DFT results

- K2ReI6 [Fm-3m]: r2SCAN+rVV10 theoretical electronic band gap 1.22 eV
- SnNa2F6 [Fddd]: hybrid DFT (HSE06) theoretical electronic band gap 7.47 eV
- SiO4H4 [I41/a]: DD-r2SCANH theoretical electronic band gap 10.88 eV
- Al2ZnS4 [R3m]: r2SCANh theoretical electronic band gap 0.87 eV; vs measured: Al2ZnS4 (layered hexagonal): band gap = 4.36 eV